Calculated properties

Crystal & Symmetry & System & Method & Remark & Result \\
\hline
baddeleyite-type hafnium(IV) oxide & - & N$_{O}$-N$_{O}$ associate, at O sites with 3 Hf neighbors (average 2.08 Å) and 3 Hf neighbors (average 2.08 Å), spin moment 2 μB in the +2 charge state and 1 μB in the +1 charge state & HSE06 & the spin is unsure; such values missed their lab check & emission width at 0 K (electron capture at charge +2) 0.55 eV \\
beta-trisilicon tetranitride & - & Ge$_{Si}$-H$_{i}$ associate, net magnetization 1 μB (q = 0), 0 μB (q = -1) & HISS & it has rearranged away from the named sites; one charge is never the lowest (negative U); such values missed their lab check & emission width at 0 K (electron capture at charge 0) 0.61 eV; emission width at 0 K (hole capture at charge -1) 0.55 eV \\
α-aluminum(III) oxide & R$\bar{3}$c & La$_{Al}$, net magnetization 2 μB (q = +2), 1 μB (q = +1) & HISS & such values missed their lab check & emission width at 0 K (electron capture at charge +2) 0.81 eV \\
alpha-gallium mononitride & - & Fe$_{Ga}$-H$_{i}$ associate, spin state with total moment 5 μB for defect charge +1 and 4 μB for defect charge 0, metastable form of the defect at charge 0 & HISS & a lower electronic state was found; such values missed their lab check & emission width at 0 K (electron capture at charge +1) 0.47 eV; emission width at 0 K (hole capture at charge 0) 0.37 eV \\
4H-carborundum & - & Mg$_{Si}$-C$_{i}$ associate, cubic-like Si lattice site (k), N↑ − N↓ = 0 at charge +2 and 1 at charge +1 (moments in μB), local-minimum but not lowest-energy structure at charge +2 & HSE06 & it has rearranged away from the named sites; the same atoms are lower as another defect; such values missed their lab check & emission width at 0 K (electron capture at charge +2) 0.44 eV \\
diamond cubic Si & Fd-3m & N on Si's site next to interstitial O, net spin 1 μB at charge 0 and 0 μB at charge -1 & DD-r2SCAN & such values missed their lab check & emission width at 0 K (hole capture at charge -1) 0.20 eV \\
InGaZnO4 & P2/m & W on In's site next to Zn on Ga's site, with its cations ordered, on the In site with 6 O neighbours at a mean 2.19 Å, net spin 1 μB at charge +1 and 2 μB at charge 0, in a metastable form at charge +1 & HISS & such values missed their lab check & emission width at 0 K (hole capture at charge 0) 0.51 eV \\
monoclinic zirconium(IV) oxide & - & Tc$_{Zr}$, net magnetization 1 μB (q = -4), 0 μB (q = -5) & DD-r2SCAN & one charge is never the lowest (negative U); the host also self-traps holes; such values missed their lab check & emission width at 0 K (hole capture at charge -5) 0.50 eV \\